{"compound": "S2SiTa2", "space_group": "R-3m, no. 166", "system": "-1.5% biaxial strain in the (0001) plane", "method": "r2SCAN+rVV10", "density of states within about 0.2 eV of the Fermi level [states/eV per atom]": 0.365}
{"compound": "Co9Mo", "space_group": "P-6m2, no. 187", "method": "revPBE", "density of states within about 0.2 eV of the Fermi level [states/eV per atom]": 0.919, "spin polarisation near the Fermi level [%]": -47.03, "largest spin moment on one atom [μB]": 1.624}
{"compound": "RuMoN2", "space_group": "R-3m", "system": "at 2 GPa", "method": "PBE+SOC", "density of states within about 0.2 eV of the Fermi level [states/eV per atom]": 0.713, "mean Fermi velocity [10⁵ m/s]": 4.409}
{"compound": "platinum dibismuthide", "space_group": "P31m, no. 157", "system": "+2.4% biaxial strain in the (0001) plane", "method": "GGA-PBEsol", "density of states within about 0.2 eV of the Fermi level [states/eV per atom]": 0.494}
{"compound": "CaF2-type nickel disilicide", "system": "-1.2% uniaxial strain along [001]", "method": "GGA-PBE", "density of states within about 0.2 eV of the Fermi level [states/eV per atom]": 0.302, "mean Fermi velocity [10⁵ m/s]": 6.841, "energy relative to the unstrained cell [meV/atom]": 0.505, "uniaxial stress, positive in tension [GPa]": -0.999}
{"compound": "NbS4Sc", "space_group": "P2/m, no. 10", "method": "rev-vdW-DF2", "density of states within about 0.2 eV of the Fermi level [states/eV per atom]": 0.139}
{"compound": "As2TaW", "space_group": "Pmm2, no. 25", "method": "r²SCAN", "density of states within about 0.2 eV of the Fermi level [states/eV per atom]": 0.383, "mean Fermi velocity [10⁵ m/s]": 4.570}
{"compound": "Mn2PdZn", "space_group": "P4/mmm", "system": "on the lattice of Mn2AuZn", "method": "RPBE", "density of states within about 0.2 eV of the Fermi level [states/eV per atom]": 0.570, "mean Fermi velocity [10⁵ m/s]": 5.224, "spin polarisation near the Fermi level [%]": -37.11, "largest spin moment on one atom [μB]": 3.800}
{"compound": "Co6FeMn", "space_group": "P4/mmm, no. 123", "system": "at 3 GPa", "method": "GGA-PBEsol", "density of states within about 0.2 eV of the Fermi level [states/eV per atom]": 1.496, "spin polarisation near the Fermi level [%]": 37.11, "largest spin moment on one atom [μB]": 2.283}
{"compound": "HfN2Ta", "space_group": "P-6m2, no. 187", "system": "+1.5% uniaxial strain along [0001]", "method": "GGA-PBE", "density of states within about 0.2 eV of the Fermi level [states/eV per atom]": 0.303, "mean Fermi velocity [10⁵ m/s]": 5.018, "energy relative to the unstrained cell [meV/atom]": 3.853, "uniaxial stress, positive in tension [GPa]": 7.901}
{"compound": "Co2IrRu", "space_group": "P4/mmm, no. 123", "system": "on the lattice of TaIrCo2", "method": "GGA-PBEsol", "density of states within about 0.2 eV of the Fermi level [states/eV per atom]": 1.327, "mean Fermi velocity [10⁵ m/s]": 3.776, "spin polarisation near the Fermi level [%]": -6.06, "largest spin moment on one atom [μB]": 0.903, "Drude plasma energy (mean over directions) [eV]": 7.102, "Drude plasma energy (in the basal plane) [eV]": 7.194}
{"compound": "NiSi2Ta", "space_group": "P4/mmm, no. 123", "method": "r²SCAN", "density of states within about 0.2 eV of the Fermi level [states/eV per atom]": 0.557, "mean Fermi velocity [10⁵ m/s]": 4.485}
{"compound": "CoGeTi", "space_group": "P-62m, no. 189", "system": "+1.6% biaxial strain in the (0001) plane, other dimensions held", "method": "GGA-PBEsol", "density of states within about 0.2 eV of the Fermi level [states/eV per atom]": 0.830, "spin polarisation near the Fermi level [%]": 12.56, "largest spin moment on one atom [μB]": 0.293, "mean in-plane stress, positive in tension [GPa]": 5.807}
{"compound": "Bi3In4Sb", "space_group": "Amm2, no. 38", "system": "-1.6% uniaxial strain along [010]", "method": "GGA-PBEsol", "density of states within about 0.2 eV of the Fermi level [states/eV per atom]": 0.274, "energy relative to the unstrained cell [meV/atom]": 0.574, "uniaxial stress, positive in tension [GPa]": -0.347}
{"compound": "InGa3AsSb3", "space_group": "R3m", "method": "WC", "remark": "doubtful", "density of states within about 0.2 eV of the Fermi level [states/eV per atom]": 0.036}
{"compound": "Mo3Ni4W", "space_group": "P-6m2, no. 187", "system": "on the lattice of WMo3Ru4", "method": "GGA-PBE", "density of states within about 0.2 eV of the Fermi level [states/eV per atom]": 1.142}